crystal & space group & functional & remark & result \\
\hline
LaCN2I & P21/m & r2SCAN & without LO-TO splitting & highest phonon wavenumber at q = 0 (without LO–TO splitting) 2017 cm^-1 \\
Ru$_{2}$TaZr & P4/mmm & HISS & - & theoretical bandgap energy 0.0 eV \\